{"formula": "CsHf4N10RbZr4", "sg": "Pmma, #51", "xc": "r²SCAN+rVV10", "density ρ [g/cc]": 8.70, "decomposition energy ΔEd (compound minus competing phases) [meV atom⁻¹]": 102, "cohesive energy [eV/atom]": 6.69, "D(EF) [per eV per atom]": 0.17}
{"formula": "SrTeO3", "sg": "P21/c", "xc": "r2SCAN", "depth of the hole polaron level [eV]": 1.76, "STH binding energy [eV]": 0.63}
{"formula": "AsGe8Sb3Te4Zr8", "sg": "Pm, #6", "xc": "r2SCAN", "rigidity modulus [GPa]": 65, "Young modulus [GPa]": 159}
{"formula": "Ba2HfO6Pt", "sg": "Fm-3m, #225", "xc": "HSE06", "theoretical smallest direct gap [eV]": 3.50, "theoretical electronic band gap Eg with SOC included [eV]": 3.40}
{"formula": "Cl6Cu2Re", "sg": "Pnn2, #34", "xc": "r²SCAN+rVV10", "average volume per atom [Å³ per atom]": 21.5}
{"formula": "Bi7In3IrO28Ta4Tl", "sg": "P1, #1", "xc": "HSE06", "theoretical band-gap energy [eV]": 1.68}
{"formula": "Cs2SnTe3", "sg": "P-1, #2", "xc": "HSE06", "theoretical smallest direct gap [eV]": 1.89, "theoretical electronic band gap Eg with SOC included [eV]": 1.68}
{"formula": "Ag2Co2O7", "sg": "Fd-3m, #227", "xc": "r2SCAN", "maximum local magnetic moment [μB]": 0.77, "saturation magnetization [T]": 0.31, "magnitude of the spin polarization at the Fermi level [%]": 77, "energy gain of the FM state over the most stable alternative spin configuration [meV per magnetic atom]": 51}
{"formula": "Al2AsIr3KPd2SbZr2", "sg": "P3m1, #156", "xc": "r2SCAN", "magnetic moment per atom [μB/atom]": 0.00}
{"formula": "F5V", "sg": "P-4, #81", "xc": "HSE06", "theoretical smallest direct gap [eV]": 4.88}
{"formula": "ReB3", "sg": "P-6m2", "xc": "PBEsol", "magnetic moment per atom [μB/atom]": 0.00}
{"formula": "GeHg2Se2Te2", "sg": "C2, #5", "case": "(001) face", "xc": "r²SCAN+rVV10", "surface energy per unit area [J m-2]": 0.43}
{"formula": "OsRe3YZr", "sg": "P-6m2, #187", "case": "(10-10) face", "xc": "r2SCAN", "surface energy per unit area [J m-2]": 2.48}
{"formula": "TiO(SO4)·H2O", "sg": "P212121", "xc": "r2SCAN", "separation between the self-trapped electron level and the bottom of the conduction band [eV]": 1.70, "stabilization energy due to electron self-trapping [eV]": 0.74, "depth of the self-trapped electron level on Ti [eV]": 1.70}
{"formula": "ZnGaSbTe", "sg": "Pmn21", "xc": "r²SCAN+rVV10", "density ρ [g/cc]": 5.63, "decomposition energy ΔEd (compound minus competing phases) [meV atom⁻¹]": 25, "cohesive energy [eV/atom]": 2.85}
{"formula": "F8Ge3", "sg": "P21/c, #14", "xc": "HSE06", "theoretical band-gap energy [eV]": 5.85}
{"formula": "PtRu2", "sg": "R-3m, #166", "case": "(0001) face", "xc": "r2SCAN", "work function Φ [eV]": 5.45}
{"formula": "S2Sn", "sg": "P-3, #147", "xc": "r²SCAN+rVV10", "magnetic moment per atom [μB/atom]": 0.00}
{"formula": "AgAuTe4", "sg": "P2/c", "case": "(012) surface", "xc": "r²SCAN+rVV10", "work function Φ [eV]": 4.94}
{"formula": "Sc10Zr10Ru15Ag9Si", "sg": "I4", "xc": "r2SCAN", "theoretical band-gap energy [eV]": 0.00}
{"formula": "C2SiZr3", "sg": "P63/mmc, #194", "xc": "r2SCAN", "magnetic moment per atom [μB/atom]": 0.00}
{"formula": "Ga8SbAs7", "sg": "F-43m", "xc": "HSE06", "theoretical band-gap energy [eV]": 0.93}
{"formula": "CLa", "sg": "I4/mmm, #139", "xc": "r²SCAN+rVV10", "density ρ [g/cc]": 6.20, "cohesive energy [eV/atom]": 5.74, "D(EF) [per eV per atom]": 0.701}
{"formula": "Ti2CoNi2Ga", "sg": "P-3m1", "xc": "r2SCAN", "maximum local magnetic moment [μB]": 1.53, "saturation magnetization [T]": 0.00, "magnitude of the spin polarization at the Fermi level [%]": 0.00, "energy gain of the FM state over the most stable alternative spin configuration [meV per magnetic atom]": -33}
{"formula": "Zn2NiO4", "sg": "P4122", "xc": "derived from HSE06, and from the study of doping limits (r²SCAN, against HSE06's band edges)", "doping-limit window width [eV]": 0.90}
{"formula": "Ge11Mg4Se24Sn", "sg": "P312, #149", "xc": "HSE06", "theoretical electronic band gap Eg with SOC included [eV]": 0.71}
{"formula": "Pt5Cd2AlSi7", "sg": "Cmm2", "xc": "r2SCAN", "enthalpy of formation [eV/atom]": -0.50}
{"formula": "Li6MgZnP", "sg": "P3m1", "xc": "r2SCAN", "bulk modulus K [GPa]": 34}
{"formula": "GaLi7N6Zn4", "sg": "C222, #21", "xc": "r2SCAN", "density ρ [g/cc]": 4.53, "decomposition energy ΔEd (compound minus competing phases) [meV atom⁻¹]": 11, "cohesive energy [eV/atom]": 3.16}
{"formula": "Hf5Sb3As", "sg": "P63/mcm", "case": "(11-22) surface", "xc": "r2SCAN", "surface energy per unit area [J m-2]": 0.95}
{"formula": "Na3Se4Ta", "sg": "P-421c, #114", "case": "(110) face", "xc": "r²SCAN+rVV10", "surface energy per unit area [J m-2]": 0.34}
{"formula": "MgTi2N", "sg": "P-3m1", "xc": "r2SCAN", "average volume per atom [Å³ per atom]": 14.6}